{"compound": "wurtzite CdS", "space_group": "P6₃mc", "system": "+1.5% biaxial strain in (0001), no Poisson relaxation", "method": "DFT-PBE", "calculated band gap [eV]": 1.02, "experiment": "unstrained CdS (wurtzite, P63mc): band gap = 2.41 eV (300 K)"}
{"compound": "LiAu2SbI6", "space_group": "P4/m", "method": "DFT-PBE", "cell volume per atom [A^3/atom]": 38.5}
{"compound": "Mo2S3Te", "space_group": "Imm2", "method": "vdW-DF-cx", "remark": "doubtful: the gap is so narrow that the bands may be inverted", "effective mass of electrons [m0]": 0.63}
{"compound": "rhombohedral ordered Mg₀.₅Cd₀.₅Sn₀.₅Ge₀.₅O₃", "space_group": "R3", "system": "+1% uniaxial deformation along [11̄00]", "method": "DFT (r2SCAN)", "calculated band gap [eV]": 2.22}
{"compound": "In5PSb4", "space_group": "R3m", "method": "PET-OMat-S (machine-learned potential)", "remark": "without LO-TO splitting", "ω_max(Γ) [cm-1]": 281}
{"compound": "rhombohedral CrRuCl₆", "space_group": "R3", "method": "DFT-PBE", "remark": "doubtful: it includes the strain energy of another functional's geometry", "formation energy from the elements [eV per atom]": -0.91}
{"compound": "zinc-blende AlP", "system": "(001) in-plane biaxial strain of +1.5%", "method": "RPBE", "strain energy per atom [meV atom⁻¹]": 3.596, "average in-plane normal stress (+ tensile, − compressive) [GPa]": 1.811}
{"compound": "Pd", "method": "DFT-PBE", "electronic density of states near the Fermi level (within about 0.2 eV) [states/eV per atom]": 2.244, "avg. Fermi velocity v_F [10⁵ m/s]": 2.748}
{"compound": "tetragonal Sr₂RuSnO₆", "space_group": "I4/m", "method": "SevenNet-l3i5 (machine-learned potential)", "remark": "not the ground state; without LO-TO splitting", "ω_max(Γ) [cm-1]": 705}
{"compound": "orthorhombic SrEu₂As₄", "space_group": "Fdd2", "method": "PBE+U", "formation energy from the elements [eV per atom]": -0.97}
{"compound": "monoclinic ZrSnS₄", "space_group": "P2/m", "system": "-1% uniaxial deformation along [001]", "method": "DFT (LDA)", "cell volume per atom [A^3/atom]": 21.1}
{"compound": "KMgYN2", "space_group": "P-4m2", "system": "at 2 GPa", "method": "revPBE+SOC", "effective mass of electrons [m0]": 0.34}